SrCuSF in P4/nmm, electrons | HSE06 + spin-orbit coupling | maximum S²σ/τ at room temperature 2.4 ×10¹⁰ W/(m K² s) | maximum S²σ/τ at 600 K 6.6 ×10¹⁰ W/(m K² s) | maximum S²σ/τ at 900 K 11 ×10¹⁰ W/(m K² s)
Ag2CdSnTe4 in I-42m, tetragonal | r2SCAN + spin-orbit coupling (remark: The undoped crystal's own electrons and holes change the coefficient by 10 μV/K or more up to 10¹⁹ per cm³ at 300 K, up to 10¹⁹ at 600 K and up to 10²⁰ at 900 K, and the second set's often at heavier doping and lower temperature too. Those values, of which some even have their sign reversed, hang on the gap, and on giving electrons and holes the same relaxation time. r2SCAN usually makes a gap too narrow. HSE06 gives these bands a gap of 0.38 eV) | Seebeck coefficient along a at zero doping and T = 300 K -80 μV K⁻¹ | Seebeck coefficient along a at zero doping and T = 600 K -94 μV K⁻¹ | Seebeck coefficient along a at zero doping and T = 900 K -80 μV K⁻¹ | c-axis Seebeck coefficient αc (undoped, T = 300 K) -70 μV K⁻¹ | c-axis Seebeck coefficient αc (undoped, T = 600 K) -74 μV K⁻¹ | c-axis Seebeck coefficient αc (undoped, T = 900 K) -38 μV K⁻¹
Cs2SiP2 in Ibam, orthorhombic | r2SCAN+rVV10 | formation energy -0.64 eV/atom
CaZn2Si2O7·H2O in Aea2, orthorhombic | r2SCAN | mean onsite force constant of the calcium atoms 120 N/m | mean onsite force constant of the zinc atoms 193 N/m | mean onsite force constant of the hydrogen atoms 265 N/m | mean onsite force constant of the silicon atoms 733 N/m | mean onsite force constant of the oxygen atoms 338 N/m
CdAlAsSe in R3m, rhombohedral | r2SCAN+rVV10 | 1D u_rms(Cd) at 298 K 0.133 Å | 1D u_rms(Al) at 298 K 0.100 Å | 1D u_rms(As) at 298 K 0.096 Å | 1D u_rms(Se) at 298 K 0.113 Å
Zn2Ni3O8 in C2/m, at 600 K | r2SCAN+U | median mean free path of heat-carrying phonons 35 nm | median heat-carrier speed 3.9 km/s | median lifetime of heat-carrying phonons 8.2 ps
Sn3S4 in C2/m, monoclinic | r2SCAN + spin-orbit coupling (remark: The undoped crystal's own electrons and holes change the coefficient by 10 μV/K or more up to 10¹⁸ per cm³ at 600 K and up to 10¹⁹ at 900 K, and the second set's often at heavier doping and lower temperature too. Those values, of which some even have their sign reversed, hang on the gap, and on giving electrons and holes the same relaxation time. r2SCAN usually makes a gap too narrow. HSE06 gives these bands a gap of 0.73 eV) | undoped Seebeck coefficient along the best-conducting direction at room temperature -225 μV K⁻¹ | undoped Seebeck coefficient along the best-conducting direction at 600 K -168 μV K⁻¹ | undoped Seebeck coefficient along the best-conducting direction at 900 K -139 μV K⁻¹ | 300 K undoped thermopower along the axis of second-highest σ -308 μV K⁻¹ | 600 K undoped thermopower along the axis of second-highest σ -128 μV K⁻¹ | 900 K undoped thermopower along the axis of second-highest σ -74 μV K⁻¹
La6MgSn2S14 in P3, electrons | r2SCAN + spin-orbit coupling | Seebeck coefficient S at T = 600 K and doping concentration 1e+18 cm⁻³ -722 μV K⁻¹ | Seebeck coefficient S at T = 600 K and doping concentration 1e+19 cm⁻³ -523 μV K⁻¹ | Seebeck coefficient S at T = 600 K and doping concentration 1e+20 cm⁻³ -325 μV K⁻¹ | Seebeck coefficient S at T = 600 K and doping concentration 1e+21 cm⁻³ -130 μV K⁻¹